Computed values

rev-vdW-DF2 run on the transition state for diffusion of S into the ferromagnetic Ni(100) surface, 1.8 S atoms/nm², between its most stable site on the surface and that 2.15 to 4.3 Å deep (remark: the saddle leads to a state with a displaced host atom) finished: height of S relative to the top atomic plane of the clean surface = -2.36 Å, S–Ni nearest-neighbour distance = 2.05 Å, q_Bader(S) = -0.48 e, change in the total magnetic moment of the slab = -2.1 Bohr magnetons